Simulation summary

formula & symmetry & theory & total energy with respect to the C2221 structure [meV/atom] \\
\hline
alpha-cristobalite SiO2 & P41212 & revTPSS & -0.21 \\